Simulation summary

[PBE] rhombohedral Al₄PAs₂Sb [R3m]: C13 = 32.30 GPa, C33 = 131.8 GPa, C44 = 32.85 GPa, polycrystalline Poisson's ratio ν (Hill average) = 0.255, Vickers hardness (empirical model) = 5.677 GPa, longitudinal acoustic velocity (polycrystalline average) = 5.722 km/s
[LDA] trigonal HfSiC₂ [P3m1]: C13 = 140.4 GPa, C33 = 246.3 GPa, C44 = 45.94 GPa, polycrystalline Poisson's ratio ν (Hill average) = 0.341, longitudinal acoustic velocity (polycrystalline average) = 5.938 km/s, polycrystalline transverse sound velocity = 2.916 km/s
[PBEsol] tetragonal Ta₂WRu [P4/mmm]: C13 = 175.0 GPa, C33 = 451.2 GPa, C44 = 97.58 GPa, polycrystalline Poisson's ratio ν (Hill average) = 0.324, longitudinal acoustic velocity (polycrystalline average) = 4.970 km/s, polycrystalline transverse sound velocity = 2.537 km/s
[PBE] tetragonal RuNiAl₂ [P4/mmm]: C13 = 113.5 GPa, C33 = 310.1 GPa, C44 = 107.1 GPa
[PBEsol] ScAlO3 [R3c]: C13 = 99.54 GPa, C33 = 251.1 GPa, C44 = 104.1 GPa, polycrystalline Poisson's ratio ν (Hill average) = 0.269, longitudinal acoustic velocity (polycrystalline average) = 8.951 km/s, polycrystalline transverse sound velocity = 5.029 km/s [experiment: ScAlO3 (Pnma): longitudinal speed of sound 9.25 km/s (polycrystal, bulk density 4.15 g/cm3); ScAlO3 (perovskite, Pnma): transverse speed of sound 5.72 km/s (isotropic aggregate)]
[PBE] InAl3O6 [R3]: C13 = 99.79 GPa, C33 = 341.3 GPa, C44 = 95.08 GPa
[PBE] tetragonal HfZrN₂ [P4/mmm]: C13 = 107.9 GPa, C33 = 560.2 GPa, C44 = 116.0 GPa, polycrystalline Poisson's ratio ν (Hill average) = 0.253, longitudinal acoustic velocity (polycrystalline average) = 6.694 km/s, polycrystalline transverse sound velocity = 3.851 km/s
[PBEsol] trigonal ScInGaN₃ [P3m1]: C13 = 101.0 GPa, C33 = 397.1 GPa, C44 = 94.32 GPa, polycrystalline Poisson's ratio ν (Hill average) = 0.280, longitudinal acoustic velocity (polycrystalline average) = 7.106 km/s, polycrystalline transverse sound velocity = 3.926 km/s